First-principles data

Calculations on RhWTi2 (P4/mmm) with DFT (r2SCAN) yield a ρλ along the c-axis of 14.87 10⁻¹⁶ Ω m².
Calculations on D022 Ni3Mo with hybrid DFT (HSE06) yield an elastic stiffness coefficient c13 of 196.7 GPa, an elastic stiffness coefficient c33 of 362.3 GPa, an elastic stiffness coefficient c44 of 142.8 GPa, a Poisson's ratio from the Hill-averaged bulk and shear moduli of 0.326, a longitudinal sound velocity v_l (polycrystalline) of 6.308 km/s and a v_t (polycrystal) of 3.206 km/s.
Calculations on Hf2N2Se (P-3m1) with LAK yield a computed minimum direct energy gap of 2.449 eV.
Calculations on V2CO (R3m) with OFR2 yield a mean atomic volume of 9.0 Å^3/atom.